Computed values

* Cs3PaS8 in I-42m: r2SCAN+rVV10 electron density of states mass 14 m_e, effective density of conduction states at 300 K 1.4e+21 per cm³, distance to the next conduction band 0.00 eV, hole mass 2.0 m_e, hole density of states mass 2.9 m_e, effective density of valence states at 300 K 1.3e+20 per cm³
* Sr8As5H in I-4: r2SCAN+rVV10 electron density of states mass 3.0 m_e, effective density of conduction states at 300 K 1.3e+20 per cm³, distance to the next conduction band 0.22 eV, hole mass 1.1 m_e, hole density of states mass 2.4 m_e, effective density of valence states at 300 K 9.3e+19 per cm³